[r²SCAN+rVV10] a free-standing (0001) film of 10 cation layers cut from α (corundum, R-3c) Ga2O3, indexed on a 5.0 × 5.0 × 13.4 Å cell, bare (remark: not checked against measurements): σ_surf along the 4.99 Å cell vector (tension-positive convention) = -2.91 N/m, surface stress ⊥ 4.99 Å cell edge (+ tensile, − compressive) = -2.93 N/m, absolute value of the shear surface stress τ_xy with x parallel to the 4.99 Å lattice vector = 0.01 N/m